Calculated properties

Formula & Space group & Case & Theory & DOS within ~0.4 eV of EF [states/eV per atom] \\
\hline
Sn2Ni3Sc2 & Cm & - & BEEF-vdW & 0.691 \\
β-W-type InNb3 & - & - & HSEsol & 1.038 \\
Sn3Zn4AuSr2 & P-4m2 & neutral Sr monovacancy (V_Sr), 30-atom cell & r²SCAN & 0.333 \\
TaIr & Pmma & W substituting for Ta (site 1 of 2), 1 in 12 & GGA-PBEsol & 0.727 \\